{"compound": "InGaZnO4 (amorphous)", "system": "O atom (neighbours Zn at 1.88 Å (which has 4 O), Zn at 2.02 Å (4 O), Zn at 2.02 Å (4 O), In at 2.30 Å (4 O); 2.54 Å from the defect) at an O vacancy holding two H (charge 0; as two H on metals; the missing O was bonded to 2 In, 1 Ga and 1 Zn; nearest metals In at 2.1 Å, Zn at 2.2 Å, Ga at 2.3 Å, In at 2.6 Å and Zn at 3.0 Å)", "method": "HSE06 on r2SCAN geometries", "remark": "such values missed their lab check; a learned potential made the glass", "C_Q(¹⁷O) [MHz]": 3.31, "EFG asymmetry parameter η": 0.76}